At the r2SCAN level, Mg₂Zn₂CdSe₄Te [Cm, No. 8] (ordered, space group Cm, 50% unlike pairs) shows a formation energy of -0.96 eV per atom. According to PBE+U, SrCr₂V₂O₈ [P1, No. 1] has a formation energy of -2.52 eV per atom. According to r2SCAN+rVV10, Pt3Ni5Ge3Si5 [Cm] (remark: doubtful: it includes the strain energy of another functional's geometry) has a formation energy of -0.48 eV per atom. According to r2SCAN+rVV10, La₂PdPtGa₄Al₈ [I4/mmm, No. 139] has a formation energy of -0.73 eV per atom. According to PBEsol, Co7Ge [Pmm2] has a formation energy of -0.05 eV per atom. At the r2SCAN level, MoWCoAl₆ [P2, No. 3] shows a formation energy of -0.17 eV per atom. According to r2SCAN, CoSn₈ [P6̄2m, No. 189] has a formation energy of 0.17 eV per atom. According to vdW-DF-cx, WZnAl₂ [I4/mmm, No. 139] has a formation energy of -0.11 eV per atom. According to LDA, Sc₃CoGa₃Ge₂ [P6̄2m, No. 189] has a formation energy of -0.78 eV per atom. According to HSE06, Mg₄LaGa₃ [P4/mmm, No. 123] has a formation energy of -0.37 eV per atom. According to PBEsol, Rb₂MgPo₂ [Ibam, No. 72] has a formation energy of -0.85 eV per atom. According to r2SCAN, AuSnBi [I4mm, No. 107] (remark: doubtful: it includes the strain energy of another functional's geometry) has a formation energy of 0.11 eV per atom.